DFT results

1. cubic MgAgCuIn (F-43m, #216), (110) face, 9.2 Å thick: r2SCAN meta-GGA ⟨d_NN⟩ 2.745 Å, slab thickness between the outermost nuclei 7.784 Å, separation of the closest pair of atoms 2.688 Å
2. tetragonal Ca5PdAg4 (P4/mmm, #123), (101) face, 14.1 Å thick: r2SCAN meta-GGA ⟨d_NN⟩ 3.034 Å, slab thickness between the outermost nuclei 13.30 Å, separation of the closest pair of atoms 2.815 Å
3. Ba5Sr2, (11-20) thin film, ~10 Å thick ({110} of the parent cubic lattice), outermost Ba replaced by Ca: DFT (PBEsol) ⟨d_NN⟩ 3.867 Å, vertical distance between the top and bottom atoms 6.449 Å, nearest-neighbour separation between a substitutional atom and the host film 3.790 Å
4. V2GaC (R-3m), (11-20) surface, 5.8 Å film: r2SCAN meta-GGA ⟨d_NN⟩ 2.128 Å, slab thickness between the outermost nuclei 4.529 Å, separation of the closest pair of atoms 1.934 Å
5. TaMoSi, (010) thin film, ~12 Å thick ({100} of the parent tetragonal lattice), outermost Ta replaced by V: DFT (PBEsol) ⟨d_NN⟩ 2.495 Å, vertical distance between the top and bottom atoms 10.25 Å, nearest-neighbour separation between a substitutional atom and the host film 2.366 Å
6. tetragonal Ti4Nb3 (I4/mmm, #139), (001) face, 11.1 Å thick: r2SCAN meta-GGA ⟨d_NN⟩ 2.768 Å, slab thickness between the outermost nuclei 9.235 Å, separation of the closest pair of atoms 2.716 Å
7. monoclinic NbPtGe (P21/m, #11), (010) face, 7.8 Å thick: r2SCAN meta-GGA ⟨d_NN⟩ 2.535 Å, slab thickness between the outermost nuclei 6.524 Å, separation of the closest pair of atoms 2.440 Å
8. Pd5CuGa6 (Cmmm), (010) surface, 19.5 Å film: r2SCAN meta-GGA ⟨d_NN⟩ 2.612 Å, slab thickness between the outermost nuclei 17.66 Å, separation of the closest pair of atoms 2.553 Å
9. La3Cu (P4/mmm), (110) surface, 7.7 Å film: r2SCAN meta-GGA ⟨d_NN⟩ 3.151 Å, slab thickness between the outermost nuclei 5.158 Å, separation of the closest pair of atoms 2.985 Å
10. rhombohedral silicon carbide (SiC) (R3m, #160), two-dimensional structure, 1 monolayer: rVV10 ⟨d_NN⟩ 1.789 Å, vertical distance between the top and bottom atoms 0.000 Å, a-axis length 3.099 Å
11. monoclinic MnAuO3 (P21/m, #11), (100) face, 8.9 Å thick: r2SCAN meta-GGA (remark: not the ground state) ⟨d_NN⟩ 1.912 Å, slab thickness between the outermost nuclei 6.854 Å, separation of the closest pair of atoms 1.767 Å
12. tetragonal Mg2CdZn2S5 (I-4m2, #119), (100) face, 5.9 Å thick: r2SCAN meta-GGA ⟨d_NN⟩ 2.359 Å, slab thickness between the outermost nuclei 4.357 Å, separation of the closest pair of atoms 2.277 Å
13. Ta2Rh2In, (001) thin film, around 8 Å in thickness, indices relative to the ordered structure's axes, outermost Ta exchanged for V: DFT (PBEsol) ⟨d_NN⟩ 2.607 Å, vertical distance between the top and bottom atoms 6.116 Å, nearest-neighbour separation between a substitutional atom and the host film 2.538 Å
14. monoclinic Sc4AsTe4 (C2/m, #12), (010) face, 8.0 Å thick: r2SCAN meta-GGA ⟨d_NN⟩ 2.740 Å, slab thickness between the outermost nuclei 6.724 Å, separation of the closest pair of atoms 2.622 Å
15. orthorhombic Ga5NAs4 (Imm2, #44), (100) face, 7.7 Å thick: r2SCAN meta-GGA ⟨d_NN⟩ 2.225 Å, slab thickness between the outermost nuclei 6.514 Å, separation of the closest pair of atoms 1.867 Å
16. trigonal TaMoN2 (P-3m1, #164), (11-20) face, 7.2 Å thick: r2SCAN meta-GGA ⟨d_NN⟩ 2.118 Å, slab thickness between the outermost nuclei 5.613 Å, separation of the closest pair of atoms 2.058 Å